According to r2SCAN+rVV10, a zero-bias junction of FE Hf0.5Zr0.5O2(001) (Pca2_1) with Ta-terminated TaC(111) on both sides (8 cation planes thick, ordered alloy, rock-salt TaC strained to fit the film, abrupt single-domain model, polarization counted from cubic fluorite, polarized from bottom to top, with one O moved from the film's outermost layer into the electrode at the bottom interface, one per 79 Å², neutral cell, planes counted from the interface that the polarization points away from) (remark: not checked against measurements) has an out-of-plane polar cation-anion offset in cation plane 2 of 0.29 Å, an out-of-plane polar cation-anion offset in cation plane 3 of 0.31 Å, an out-of-plane polar cation-anion offset in cation plane 4 of 0.31 Å, an out-of-plane polar cation-anion offset in cation plane 5 of 0.31 Å, an out-of-plane polar cation-anion offset in cation plane 6 of 0.32 Å and an out-of-plane polar cation-anion offset in cation plane 7 of 0.31 Å.
According to r2SCAN+rVV10, the W/o-Hf0.5Zr0.5O2/W stack in short circuit ((001)-oriented Pca2_1 film, (110)-oriented metal) (8 cation planes thick, ordered alloy, bcc W strained to fit the film, abrupt single-domain model, polarization counted from cubic fluorite, with Mg in place of all the outermost cations and 1 O removed for each outermost cation at its top interface, polarized toward the top interface, planes counted from the interface that the polarization points away from) (remark: not checked against measurements; the film became distorted at an interface) has an out-of-plane polar cation-anion offset in cation plane 2 of 0.30 Å, an out-of-plane polar cation-anion offset in cation plane 3 of 0.32 Å, an out-of-plane polar cation-anion offset in cation plane 4 of 0.32 Å, an out-of-plane polar cation-anion offset in cation plane 5 of 0.32 Å, an out-of-plane polar cation-anion offset in cation plane 6 of 0.31 Å and an out-of-plane polar cation-anion offset in cation plane 7 of 0.30 Å.